Computed values

Formula, Symmetry, System, Method, Remark, Result, measured
As1 Cs1 H1, No. 12, "(010) face, 11.3 Å thin film", PBEsol, -, electron affinity 1.7 eV, -
KV2Br5Cl, Cm, -, r2SCAN, -, average bond length from Cl to its 2 closest atoms 2.426 Å; average bond length from Br to its 2 closest atoms 2.591 Å, -
Mn2 S8 Zr3, No. 12, -, PBEsol, -, atomic volume 20 Å³ per atom, -
Cu8 In1, No. 139, -, TM, -, D(E) averaged from about 0.2 eV below to about 0.2 eV above E_F 0.321 states/eV per atom, -
C3 Co1 N3 Sr3, No. 176, "(0001) face, 10.7 Å thin film", HSE06, -, surface energy σ 0.6 J m-2, -
Cl1 O2 U1, -, two-dimensional crystal, TASK, -, electron affinity 5.8 eV, -
Co4 Ni1 Pd2, No. 160, "Ir_Co defect (next to 9 Co and 3 Ni), dopant: Ir, 25%", r2SCAN-L, -, D(E) averaged from about 0.4 eV below to about 0.4 eV above E_F 1.169 states/eV per atom; spin polarization P close to the Fermi level -49.77 %; total spin moment m_s of the cell 7.181 Bohr magnetons; largest atomic spin magnetic moment 1.915 Bohr magnetons, -
Cu1 Ni1 Rh1 Zn1, No. 216, "(110) face, 8.2 Å thin film", LDA, -, work function 5.2 eV, -
Ge3 Pb1 S1 Se1 Te2, No. 8, -, LDA, -, ΔH_f -0.2 eV per atom, -
PtS, P42/mmc, "Sn substituting for S, 1 in 16", SCAN+rVV10, "doubtful: the moment doesn't fit the electron count, so bands are partly filled on this k-mesh", total spin moment m_s of the cell 1.525 Bohr magnetons; largest atomic spin magnetic moment 0.188 Bohr magnetons, -
Br2 Cl4 K2 S1, No. 87, "(101) face, 17.0 Å thin film", HSE06, -, nearest-neighbor distance averaged over all atoms 2.548 Å; distance between the top and bottom atomic planes of the slab 14.68 Å; closest atom–atom distance 2.249 Å, -
Ag1 K4 Li3 S8 Ti2, No. 1, -, PBEsol, -, ΔH_f -1.2 eV per atom, -
FeNi6, I4/mmm, "(100) surface, 3.7 Å film", PBEsol, -, surface energy σ 2.7 J m-2, -
Sb1 Se4 Ti1, -, "v_Se (q = 0) defect (next to 2 Sb and 1 Ti) in a sheet, 36 atoms/cell", r2SCAN, -, D(E) averaged from about 0.4 eV below to about 0.4 eV above E_F 0.226 states/eV per atom, -
Al1 As1 S1 Zn1, No. 160, "(112̄0) face, 3.9 Å thin film", HISS, -, theoretical band-gap energy 3.7 eV, -
Be1 N2 O1 Sr3, No. 123, "(110) face, 13.2 Å thin film", HSE06, -, ionization potential 3.3 eV, -
Ir2 Si1, No. 62, -, PBEsol, -, D(E) averaged from about 0.4 eV below to about 0.4 eV above E_F 0.482 states/eV per atom, -
CrRh2, I41/amd, -, PBEsol, -, lowest zone-centre optic mode frequency (negative when imaginary) 96.45 cm^-1, -
wurtzite InN, No. 186, "Rh_In defect, sublattice concentration 1/18", r2SCAN, -, theoretical largest eigenvalue gap in the neighborhood of the Fermi level 0.249 eV; theoretical E_gap (HOMO-LUMO) 0.000 eV, undoped InN (P63mc): band gap = 0.67 eV
Co3 Ni4, No. 139, "Zn_Co defect (next to 4 Co and 8 Ni), dopant: Zn, 6.67%", r2SCAN, -, D(E) averaged from about 0.4 eV below to about 0.4 eV above E_F 0.945 states/eV per atom; spin polarization P close to the Fermi level -70.05 %; total spin moment m_s of the cell 39.8 Bohr magnetons; largest atomic spin magnetic moment 1.992 Bohr magnetons, -
Ba5 Lu4 O10 Sr1 Te2, No. 107, -, PBEsol, -, electron effective mass 0.46 mₑ, -
La2 O7 Sn2, No. 227, "Si_O defect (next to 2 Sn), sublattice concentration 1/28", SevenNet-l3i5 (machine-learned potential), -, substitutional energy 7.8 eV, -
VNi6Ge6, P6/mmm, "(10-11) surface, 7.5 Å film", r2SCAN+rVV10, -, D(E) averaged from about 0.2 eV below to about 0.2 eV above E_F 0.582 states/eV per atom; spin polarization P close to the Fermi level -0.19 %; largest atomic spin magnetic moment 2.428 Bohr magnetons, -
Ag2CdSiS4, Pmn21, "Zn substituting for Cd, 1 in 4", r2SCAN, -, cell length a 7.551 Å; lattice parameter b 7.056 Å; cell parameter along the c axis 6.561 Å; mean dopant–neighbour distance over the 4 closest atoms 2.367 Å; relative variation of the volume per atom -1.781 %, -